{"compound": "trigonal Bi1 N1 Ni3", "space_group": "P3, No. 143", "method": "r2SCAN+rVV10", "calculated band gap [eV]": 0.0}
{"compound": "K2Ni2(PO4)3", "space_group": "P212121", "method": "r²SCAN", "calculated least direct gap [eV]": 0.58}
{"compound": "CuMn2WN4", "space_group": "I-4", "method": "r²SCAN", "shear modulus [GPa]": 46, "Young's modulus [GPa]": 126}
{"compound": "Mn4Pd2Cu2N", "space_group": "I4/mmm", "system": "(114) surface", "method": "r²SCAN", "surface energy [J/m²]": 1.6}
{"compound": "orthorhombic Ge5 Hf1", "space_group": "Cmcm, No. 63", "system": "no spin", "method": "r²SCAN", "density [g/cm³]": 7.32, "states at Fermi level [per eV per atom]": 0.179}
{"compound": "monoclinic Ga2 Hf1 S6 Zn1", "space_group": "C2/m, No. 12", "method": "r2SCAN+rVV10", "density [g/cm³]": 4.43, "energy above competing phases [meV/atom]": 27, "cohesive energy [eV/atom]": 4.43}
{"compound": "triclinic MgSO3·5H2O", "space_group": "P1, No. 1", "method": "r2SCAN+rVV10", "bulk modulus [GPa]": 39}
{"compound": "orthorhombic Mn2 Mo1 O6", "space_group": "Pnma, No. 62", "method": "r2SCAN+U", "density [g/cm³]": 4.99, "energy above competing phases [meV/atom]": 11}
{"compound": "rhombohedral Ba1 C2", "space_group": "R-3m, No. 166", "method": "DD-r2SCANH with spin-orbit coupling", "calculated band gap [eV]": 3.5}
{"compound": "trigonal Bi1 Ga1 O2", "space_group": "P-3, No. 147", "method": "r2SCAN+rVV10", "volume [Å³ per atom]": 16}
{"compound": "monoclinic Cs2 S4 Si1 Zn1", "space_group": "C2, No. 5", "method": "HSE06", "calculated band gap [eV]": 4.5}
{"compound": "Y2CuFeO5", "space_group": "Pmn21", "method": "r2SCAN+U", "density [g/cm³]": 5.05, "energy above competing phases [meV/atom]": 29}
{"compound": "(100) orthorhombic C4 Rh1 Sc3 surface", "space_group": "Immm, No. 71", "method": "r²SCAN", "surface energy [J/m²]": 2.2}
{"compound": "K2CaY2Te5", "space_group": "R3m", "method": "r2SCAN+rVV10", "remark": "the crystal is unstable", "energy to give off solid Te [eV per Te atom]": 3.10}
{"compound": "orthorhombic Ag2 Au4 Ra1", "space_group": "Pnnm, No. 58", "method": "r²SCAN", "net moment [μB per atom]": 0.0}
{"compound": "orthorhombic N1 O1 P1 Zr2", "space_group": "Pmma, No. 51", "method": "r2SCAN+rVV10", "energy of formation [eV per atom]": -2.3}